DFT results

uncoated rutile-phase TiO2(110), ordered monolayer of the carboxylic acid C19H38O2 (R-COOH → RCOO* + H*, R = octadecyl, H* on a surface anion) by rev-vdW-DF2 (remark: not checked against measurements; sensitive to the slab's thickness; a small difference, which magnifies errors; at one density or more, not every molecule is bonded to the surface; at one density or more, protons moved, so the layer isn't quite the equation's product) => reaction energy per additional molecule as coverage goes from 3.49 to 5.23 nm⁻² (negative if favourable) -2.4 eV